Simulation summary

We ran DFT (r2SCAN) on Ag<sub>5</sub>Ni<sub>3</sub>Cs (space group P3) and found that its crystal density is 6.50 g cm⁻³, its formation energy with respect to competing phases is 93 meV atom⁻¹, its E<sub>coh</sub> is 3.13 eV/atom and its density of states at the Fermi energy is 0.60 per eV per atom.

We ran hybrid DFT (HSE06) on CdKOF (space group P6<sub>3</sub>mc) and found that its computed smallest valence-to-conduction band separation at the same k-point is 2.73 eV and its computed E<sub>gap</sub> with SO coupling is 2.72 eV.